tetragonal NiCuFe2(110) slab (P4/mmm), 7.1 Å film; DFT (PBE); net magnetic moment: 1.56 μB per atom
tetragonal RuZrPb2O6 (I4/m); revTPSS; net magnetic moment: 0.20 μB per atom